Calculated properties

| crystal | case | theory | remark | trap energy E_T − E_V for the +1/0 transition, with respect to the In₀.₅Ga₀.₅As valence band [eV] | trap energy E_T − E_V for the +1/-1 transition, with respect to the In₀.₅Ga₀.₅As valence band [eV] |
|---|---|---|---|---|---|
| As vacancy with added NH near the interface of Al2O3 on As-terminated In0.5Ga0.5As(001) | d = 1.1 Å into In₀.₅Ga₀.₅As, interface 1: upper As-term. In₀.₅Ga₀.₅As(001)/Al₂O₃ | TASK | one site in one model; one charge is only metastable; includes a wider rearrangement of the stack; the same calculation in HSE06 missed its lab check | 1.45 | 0.96 |